Calculated properties

| formula | symmetry | system | functional | remark | work function [eV] | experiment |
|---|---|---|---|---|---|---|
| MnFe2Ni3 | Amm2 | (010) surface, 5.2 Å film | DFT-LDA | - | 4.6 | - |
| omega-Ti(10-11) surface | - | 11.4 Å thick film | HSE06 hybrid DFT | - | 4.0 | Ti (P63/mmc): work function = 4.33 eV (approximate) |
| Ru2Co3Ni2(010) surface | Cm, No. 8 | 8.9 Å thick film | HSE06 hybrid DFT | doubtful | 4.4 | - |
| Sr3Ga4(100) surface | Immm, No. 71 | 10.7 Å thick film | r2SCAN meta-GGA | - | 3.0 | - |
| NaFeP(101) surface | P4/nmm, No. 129 | 16.4 Å thick film | DFT (PBEsol) | - | 4.1 | - |
| BaAu2(100) surface | I41/amd, No. 141 | 8.9 Å thick film | HSE12 | - | 3.0 | - |
| VCo3(0001) surface | R-3m, No. 166 | 13.9 Å thick film | r2SCAN meta-GGA | doubtful | 5.0 | - |
| UPd2Ge2(100) surface | I4/mmm, No. 139 | 6.1 Å thick film | DFT-LDA | not the ground state | 4.4 | - |
| Rh8In(100) surface | I4/mmm, No. 139 | 8.1 Å thick film | r2SCAN meta-GGA | - | 4.3 | - |
| Mn6Co5Ni(001) surface | Immm, No. 71 | 12.0 Å thick film | HISS | - | 4.1 | - |
| CoPt3(110) surface | Pmmm, No. 47 | 6.6 Å thick film | DFT-LDA | - | 5.9 | - |
| Ti2ZnAl3 | - | thin (100)-oriented layer, about 8 Å thick, orientation given in the ordered crystal's axes, with tin in place of the outermost aluminum | r2SCAN meta-GGA | - | 4.5 | - |
| KNa2P | - | thin (110)-oriented layer, about 8 Å thick, orientation given in the ordered crystal's axes, with silver in place of the outermost sodium | r2SCAN meta-GGA | - | 3.2 | - |
| Ba2Sr3Pd(100) surface | Immm, No. 71 | 11.0 Å thick film | HSEsol | - | 2.6 | - |
| PdZrAs2 | P4/nmm | (100) surface, 13.5 Å film | DFT (PBEsol) | - | 4.5 | - |
| Co2WSi2(100) surface | I4/mmm, No. 139 | 3.5 Å thick film | r2SCAN meta-GGA | - | 4.7 | - |